According to DFT (r2SCAN), Bi_Ta in a-TaN (mean over sites) (remark: not checked against measurements; a learned potential made the glass; some hops differ from the host atom's; only 1 site gave a value; sites were chosen for an easy hop of the host's atom) has a binding energy to a neighbouring Ta vacancy (positive if they attract) of 0.97 eV.